Simulation summary

Calculations on cubic perovskite LaCuO3 with r2SCAN+U yield a highest magnetic moment on any atom of 0.77 Bohr magnetons, a magnetization of 0.00 T and an E(lowest non-FM order) − E(FM) of -137 meV per magnetic atom. Calculations on Ca3Sn2N2 (I4/mmm) with Boltzmann equation in the hybrid HSE06 (remark: without scattering by electrons; metallic, and in good metals electrons carry most of the heat; the lattice part leaves out scattering by electrons, so may be too high) yield a κL,max/κL,min at 300 K (HSE06, BTE) of 1.41, a HSE06 lattice thermal conductivity along the least conductive direction at 300 K of 2.90 W m⁻¹ K⁻¹ and an average lattice thermal conductivity at 300 K from the Boltzmann transport equation (HSE06) of 3.69 W m⁻¹ K⁻¹. Calculations on Hf2NbTc3 (P4/mmm) with vdW-DF3-opt2 yield a magnetic moment per atom of 0.0 μB/atom. With r2SCAN0, we obtain for Mg(BrO3)2·H2O (P21/c) a cell volume per atom of 14 Å³/atom.